First-principles data

Task: estimate the HSE06-D3(BJ)//r2SCAN+rVV10 result for the reaction O-H* + InMe3 → O-InMe2* + CH4 (first ligand exchange) on α-cristobalite SiO2(101) with 2.4 OSiMe3 and 2.4 OH per nm² (cell area 1.63 nm²).
Answer: slab LUMO energy relative to vacuum after the reaction step (any gaseous product removed) -0.90 eV

Task: estimate the HSE06-D3(BJ)//r2SCAN+rVV10 result for the etch step (*Si)(*SiH)2Si• + BCl3(g) → (*Si)(*SiH)2SiCl + BCl2(g) (the dangling bond taking Cl from BCl3) on slab of Si(110) whose top-layer atoms are each capped with one H (cell area 1.25 nm²) (remark: its k-points omit Γ, so the gap may be too wide).
Answer: lowest unoccupied energy level of the slab relative to vacuum after the reaction step and removal of any gaseous product -3.20 eV